Formula & Symmetry & Theory & Highest polar LO phonon frequency [cm-1] \\
\hline
zirconium dibromide (ZrBr2) & #2 & r2SCAN+rVV10 and HSE06 & 248 \\
Ca2TiTaO6 & #11 & r2SCAN+U and HSE06 & 785 \\
Y4MgV3O12 & #2 & r2SCAN+U and HSE06 & 736 \\
CaFeOSe & #62 & r2SCAN and HSE06 & 628 \\
SnGeO3 & R-3 & r2SCAN & 882 \\
alpha-Bi(SeO3)Cl & - & r2SCAN & 809 \\
barium cobalt vanadate (BaCo2V2O8) & #142 & r2SCAN+U and HSE06 & 904 \\
Y3SbO7 & #63 & r2SCAN & 772 \\